DFT results

According to r2SCAN+rVV10, a shorted capacitor of wurtzite AlN (0001) between Zr-ended ZrB2(0001) electrodes (8 cation planes thick, AlB2-type ZrB2 strained to fit the film, abrupt single-domain model, at the interface that the polarization points toward) (remark: not checked against measurements) has an areal density of contacts from the film's Al to the electrode's Zr of 36.0 per nm², a shortest length of contacts from the film's Al to the electrode's Zr of 3.04 Å and a mean length of contacts from the film's Al to the electrode's Zr of 3.05 Å.